First-principles data

We ran SevenNet-0 (machine-learned potential) on ordered Zn0.8Hg0.2O (space group I4/m) and found that its stiffness matrix element C44 is 60.94 GPa, its Poisson's ratio (Voigt–Reuss–Hill average) is 0.377, its speed of sound (longitudinal, polycrystalline) is 4.626 km s⁻¹, its speed of sound (shear waves, polycrystal) is 2.055 km s⁻¹ and its Debye temperature ΘD from the average sound velocity is 307.7 K.
When Ti2ZnN (titanium zinc nitride) (space group R-3m) is calculated with PET-MAD-S 1.6 (machine-learned potential), the stiffness matrix element C44 is 82.51 GPa, the Poisson's ratio (Voigt–Reuss–Hill average) is 0.236, the speed of sound (longitudinal, polycrystalline) is 6.827 km s⁻¹, the speed of sound (shear waves, polycrystal) is 4.015 km s⁻¹ and the Debye temperature ΘD from the average sound velocity is 565.4 K.